Compound  Space group  Case  Theory  Remark  Zirconium-91 principal hyperfine coupling (smallest in magnitude) [MHz]  ⁹¹Zr principal hyperfine coupling constant of intermediate magnitude [MHz]  Zirconium-91 principal hyperfine coupling (largest in magnitude) [MHz]
HfZrO4  Pc  Si on Hf's site next to interstitial O, polar orthorhombic phase, Hf and Zr in alternate (001) planes, charge -1, spin 1/2, about C1 symmetry, nucleus: Zr with 8 O at 2.10 to 2.39 Å, 2.14 Å from the atom with the most spin  HSE06  this charge is never the stable one; the isotropic part is numerically unsure by about 3 MHz; the isotropic part lacks core polarization  11.2  12.1  12.9
zircon (ZrSiO4)  -  pair made of a substitutional La impurity at the Zr site and a substitutional La impurity at the Zr site (La(Zr)–La(Zr)), charge -1, spin 1/2, about Cs symmetry, nucleus: Zr with 8 O at 2.08 to 2.32 Å, 4.53 Å from the atom with the most spin  HSE06  the isotropic part is numerically unsure by about 3 MHz; the isotropic part lacks core polarization  0.02  0.96  -7.84
monoclinic ZrO2  P21/c  Si on Zr's site next to Ta on Zr's site, charge 0, spin 1/2, about C1 symmetry, nucleus: Zr with 7 O at 2.04 to 2.28 Å, 3.47 Å from the atom with the most spin  HSE06  hardly checked against measurements for such a metal; this charge is never the stable one; the isotropic part is numerically unsure by about 3 MHz; the isotropic part lacks core polarization  -6.02  -6.62  -10.1